compound & symmetry & case & method & remark & result \\
\hline
zinc-blende SZn & F-43m & P at the Zn position, Δμi = 0 for all elements, relative to the elemental phases & rev-vdW-DF2 with HSE06 band edges & not checked against measurements & formation energy with Fermi level in mid gap 3.63 eV; most stable charge with Fermi level in mid gap 1 e \\
rutile TiO2 with 1 B for Ti and 1 Ta for Ti in 16 formula units & - & lowest arrangement found, stress-free, space group P1, the ideal rutile cell's axes a ≤ b & LDA & not checked against measurements; the rutile cell can't hold a distortion that may lower it; the cell is polar, so this may be a frozen ferroelectric's response; undoped rutile TiO2 comes out much too soft; includes local shifts around the defects & ionic polarization from formal charges 16.6 μC/cm² \\
hexagonal B2Zr & P6/mmm & Pd at the B position, element-rich limits at μi = μi(pure element) or where a vacancy formation energy reaches zero, other compounds neglected & RPBE on r2SCAN geometries & not checked against measurements; may not be converged with the cell's size & solution energy (Zr-rich, Pd from bulk Pd) 2.41 eV; solution energy (B-rich, Pd from bulk Pd) 3.90 eV \\
reaction Ti(CH3CH(CH3)O)4* → Ti(CH3CH(CH3)O)3* + CH3CH(CH3)O* on Si-terminated C54-TiSi2(111) precovered with 2.8 CH3CH(CH3)O per nm² & - & 1.82 nm² surface supercell & r2SCAN+rVV10//rev-vdW-DF2 & the same calculation in rev-vdW-DF2 missed its lab check on clean surfaces' barriers; the surface itself rearranges; the search may have missed a lower arrangement of the layer; it binds differently on the clean surface & energy of the transition state less that on the clean surface, both relative to the gas 0.84 eV \\
single Ga atom adsorbed on Ag(111) & - & - & r2SCAN+rVV10 & - & distance to the nearest Ag atom (at the easiest hop's saddle) 2.59 Å; height above the clean surface's outermost atom (at the easiest hop's saddle) 2.07 Å; Bader charge (at the easiest hop's saddle) 0.33 e; magnitude of its Hirshfeld spin moment (at the easiest hop's saddle) 0.00 μB \\
thallium-doped GaAs (F-43m) with a dopant concentration of 6.9×10²⁰ atoms/cm³ (3.12% of the gallium replaced) & - & periodic dopants in the neutral charge state, lattice vectors of the r2SCAN-relaxed undoped host, spin-orbit effects omitted & r2SCAN & not checked against measurements & shift of the valence band edge on doping (aligned at the host's cores) 0.032 eV; spectral weight kept by the valence band edge 98 %; share of the valence band edge on Tl 1.6 %; shift of the conduction band edge on doping (aligned at the host's cores) -0.008 eV; spectral weight kept by the conduction band edge 100 %; share of the conduction band edge on Tl 1.8 % \\
O vacancy near the interface of amorphous HfO2 on single-layer WSe2 & - & 2.5 Å inside amorphous HfO2 from interface 1, site coordinated by 3 Hf, Fermi level at the valence band maximum of single-layer WSe2, relative to O2 molecules & HSE06+D3(BJ) & one site in one model; the defect moves or rebonds away from this site; a lower structure may be missing; not checked against measurements & formation energy (charge +2) 2.64 eV \\
the first transition state in the aqueous cleavage of the Si-N bond of Si(CH3)2(NH2)-NHSiH3 (a cluster model of SiCN) by water (helped by NH3) & - & 3 further explicit waters, etchant at 1 mol/L, associative path; at this point: Si-O forms and H transfer & B3LYP-D4/C-PCM & - & Si-N distance (bond to the leaving group) 1.730 Å; magnitude of the imaginary frequency 62 cm-1; Si-O distance (forming bond) 2.871 Å; angle between the forming bond and the bond to the leaving group 75 degrees \\
amorphous phase of In-Ga-Zn-O with 1:4:1 cation stoichiometry & - & O atom (bonded to 1 In and 2 Ga; 2.95 Å from the defect) at an O vacancy with one H 2.0 Å away (charge -1; as H on metal; the missing O was bonded to 1 In and 2 Ga; the metals nearest to the vacant site are Ga at 1.5 Å, In at 1.6 Å, Ga at 2.3 Å, Ga at 3.3 Å and Zn at 3.6 Å) & r2SCAN & not checked against measurements; a learned potential made the glass; metals trap two of the electrons, and in HSE06 such forms are almost never as stable as charge +1; without the cell's charged background, about 0.2 eV higher per unit of positive charge; with the core hole its sign may differ & initial-state O 1s binding-energy shift (relative to its element's mean in the defect-free film) -0.09 eV; initial-state O 1s binding-energy shift (relative to the same atom without the defect) -0.32 eV \\
monoclinic O2Zr & P2_1/c & Hg at the Zr position, charge -1, spin 1/2, about C1 symmetry, nucleus: Zr with 7 O at 2.06 to 2.29 Å, 2.11 Å from the atom with the most spin & DD-PBE0 on HSE06 geometries & this charge is never the stable one; the isotropic part is numerically unsure by about 3 MHz; the isotropic part lacks core polarization & isotropic ⁹¹Zr hyperfine coupling a 8.23 MHz \\
SiO2(101) (α-cristobalite, single SiOH: 4.9 nm⁻²) & - & C atom (in a molecule with no bond to the surface; bonded to 3 H and Si; one of 3 alike) of intact adsorbed SiMe3(NH2), adsorption density 0.61 nm⁻² & r2SCAN ΔSCF on r2SCAN+rVV10 geometries & its lab check passed, but had no case like this & core-level C 1s binding energy (from the vacuum level of the adsorbate-free surface, calibrated to one measured line) 289.74 eV \\
amorphous phase of In-Ga-Zn-O with 4:1:1 cation stoichiometry & - & O atom (bonded to 2 In and 1 Ga at 1.84 to 2.17 Å) (the higher in coupling of 2 such), defect-free, melt-quenched sample 6 & r2SCAN & such values missed their lab check; a learned potential made the glass & quadrupole coupling C_Q of ¹⁷O 5.91 MHz; field-gradient asymmetry η 0.31 \\
unpassivated Ge(100) p(2×2) surface with buckled dimers & - & reaction SiH3(NiPr2) → SiH3* + NiPr2* (dissociative adsorption), surface cell area 1.28 nm² & r2SCAN+rVV10 & this method missed its lab check on barriers & activation barrier (from the adsorbed state) 0.66 eV; transition-state energy (relative to the separated reactants) -0.30 eV; reverse barrier 0.79 eV; overall barrier (largest rise from any state to a later one) 0.66 eV \\
bare GaAs (110) substrate & - & surface Ga atom (bonded to 3 As, and to Cl of the adsorbate; 0.3 Å below the adsorbate-free surface's top heavy atom) beside reacted Si2Cl6 (split into Cl5Si2 (on As) and Cl (on Ga)), adsorption density 0.74 nm⁻² & r2SCAN+rVV10 & other products may be lower & shortest bond length Ga-As 2.43 Å; longest bond length Ga-As 2.55 Å; bond length Ga-Cl (to the adsorbate) 2.20 Å \\
orthorhombic NiSi & Pnma & nitrogen-oxygen complex with each atom occupying its own nickel vacancy in an off-centre position, MnP-type lattice, 96-site supercell, 2.45 Å apart on sites 2.65 Å apart, with 1 host neighbour(s) in common, N next to 4 Si, O next to 3 Si & RPBE on rescaled r2SCAN geometries & not checked against measurements; may include binding to the vacancies beside the guests; the interaction reaches far, so further shells and periodic images may matter & binding energy (positive if they attract) 1.590 eV \\
Al(111) (clean surface) & - & ordered monolayer of the thiol C6H6S (R-SH → RS* + ½ H2, R = phenyl), 4.15 molecules per square nanometre, with 2 in the computational cell & optB88-vdW on rev-vdW-DF2 geometries & not checked against measurements; noisy by about 0.05 eV & work function of the uncoated surface 4.21 eV \\
clean rutile TiO2(110) & - & ordered monolayer of the phosphonic acid C11H23O3P (R-PO(OH)2 → RPO3H* + H*, R = undec-10-enyl, H* on a surface anion) & optB88-vdW on rev-vdW-DF2 geometries & this kind of calculation missed its lab check; sensitive to the slab's thickness; at one density or more, not every molecule is bonded to the surface; at one density or more, protons moved, so the layer isn't quite the equation's product & packing density with the lowest energy per molecule (out of 2.61, 3.49 and 5.23) 2.61 molecules/nm² \\
Mo(NH3)P(PF3)3 adsorbate on the mixed molybdenum/nitrogen termination of beta-Mo2N(001) & - & - & rev-vdW-DF2 & some starts fell apart, so it may be short-lived & Mo-N bond length within the adsorbate 2.38 Å \\
HfZrO4 & P-1 & interstitial Co, an ordered alloy & HSE06 & - & distance from the Co atom to its nearest neighbour, O (charge +3) 1.81 Å; distance from the Co atom to its nearest neighbour, O (charge +2) 1.87 Å; distance from the Co atom to its nearest neighbour, O (charge +1) 2.00 Å; distance from the Co atom to its nearest neighbour, O (charge 0) 1.92 Å; distance from the Co atom to its nearest neighbour, O (charge -1) 1.87 Å \\
amorphous Ga-Zn oxide (Ga:Zn = 2:1) & - & Ga atom (bonded to 4 O; 3.82 Å from the defect) at an O vacancy holding two H (charge +2; as one H on metal and a hydroxyl; the missing O was bonded to 2 Ga and 2 Zn; nearest metals Ga at 1.7 Å, Ga at 2.3 Å, Zn at 2.4 Å, Zn at 2.5 Å and Ga at 3.5 Å) & r2SCAN & such values missed their lab check; a learned potential made the glass & quadrupole coupling C_Q of ⁷¹Ga -12.1 MHz; field-gradient asymmetry η 0.56 \\
bare Mo(110) & - & band of the antisymmetric deformation of CH3 bonded to Mo and Si (the higher in wavenumber of 2 such; 2 modes per cell) at the reacting site after the step SiHMe3 → SiMe3* + H*, 1.1 nm² cell & r2SCAN+rVV10 & such values missed their lab check in r2SCAN+rVV10; the product may have lower forms & harmonic wavenumber (intensity-weighted mean) 1455 cm-1; harmonic wavenumber with D in place of H 1054 cm-1 \\
formation of neutral Cl and a weakly bound [SiCl(thf)]⁻ fragment cluster by DEA to SiCl2(thf) in the gas phase & - & thf: tetrahydrofuran & CCSD(T)//ωB97X-D3(BJ) & not checked against measurements & thermochemical threshold energy at 0 K 3.66 eV \\
hexagonal Ru & P6_3/mmc & Cu-F complex (substitutional Cu and off-center substitutional F on two Ru sites), 96-site cell, d_pair = 2.19 Å, site-to-site distance 2.71 Å, 3 host neighbors in common, CN(F–Ru) = 3 & r2SCAN & - & shortest F-Ru distance 2.24 Å; displacement of F off the lattice site 0.77 Å \\
a-Hf2Si2O5N2 & - & reaction Si-O + HBr → Si-Br + H-O of one molecule with one Si-O bond, scission of one 1.61 Å bond chosen for its low-lying transition state, with 3 O and 1 N around the attacked silicon and 2 Si subtending 176° at the leaving oxygen & r2SCAN on r2SCAN+rVV10 geometries & barely checked against measurements; a learned potential made the glass; other bonds change too; probably about 0.2 eV too low, to judge by coupled cluster on molecules; the search is unsure in glasses with a metal; includes the molecule's move from another atom, where it may react more easily; the attacked bond doesn't fully break & activation barrier (from the molecule's lowest state beside the bond) 0.64 eV \\